Ir<sub>2</sub>La<sub>4</sub>Te [R-3m] was studied in r²SCAN+rVV10, where its enthalpy of formation equals -1.01 eV atom⁻¹.

H<sub>6</sub>K<sub>2</sub>O<sub>6</sub>Pt [P-3] was studied in r²SCAN+rVV10, where its enthalpy of formation equals -1.23 eV atom⁻¹.

caesium hydroxide [P2<sub>1</sub>/m] was studied in r²SCAN+rVV10, where its enthalpy of formation equals -1.44 eV atom⁻¹. When CsOH (Cmcm) is measured, the formation enthalpy is -406.5 kJ/mol, or -1.404 eV/atom (298 K).

Within DFT (r2SCAN), Cr<sub>3</sub>N<sub>2</sub> [R-3c] is found to have an enthalpy of formation of -0.46 eV atom⁻¹.

hexaindium heptasulfide [P2<sub>1</sub>/m] was studied in DFT (r2SCAN), where its enthalpy of formation equals -0.71 eV atom⁻¹.

Al<sub>2</sub>Cr<sub>2</sub>MnMo [P4mm] was studied in DFT (r2SCAN), where its enthalpy of formation equals -0.12 eV atom⁻¹.

Y6MoO12 [R-3] was studied in DFT (r2SCAN), where its enthalpy of formation equals -3.56 eV atom⁻¹.

A random alloy of Gd<sub>3</sub>Bi<sub>0.75</sub>Sb<sub>0.25</sub>O<sub>3</sub> [C2/m] was studied in DFT (r2SCAN), where its enthalpy of formation equals -2.98 eV atom⁻¹.

Cl<sub>4</sub>ORbTa [C2] was studied in r²SCAN+rVV10, where its enthalpy of formation equals -2.19 eV atom⁻¹.

Within DFT (r2SCAN), CN<sub>2</sub>Sc<sub>6</sub> [C2/m] is found to have an enthalpy of formation of -1.15 eV atom⁻¹.

HfP2 [Pnma] was studied in DFT (r2SCAN), where its enthalpy of formation equals -1.01 eV atom⁻¹.

ClH<sub>2</sub>Y [R-3m] was studied in r²SCAN+rVV10, where its enthalpy of formation equals -1.45 eV atom⁻¹.

Within r²SCAN+rVV10, S<sub>3</sub>SnTl<sub>4</sub> [P4/ncc] is found to have an enthalpy of formation of -0.42 eV atom⁻¹.

Br<sub>2</sub>FeO<sub>2</sub>Sc [Pmm2] was studied in r²SCAN+U+rVV10, where its enthalpy of formation equals -2.15 eV atom⁻¹.

Within DFT (r2SCAN), VO2(B) [C2/m] is found to have an enthalpy of formation of -2.64 eV atom⁻¹. Experiment gives V2O4 (P21/c) a formation enthalpy of -342 kcal/mol (298 K).

A random alloy of ScNiPdSn [Fm-3m] was studied in DFT (r2SCAN), where its enthalpy of formation equals -0.69 eV atom⁻¹.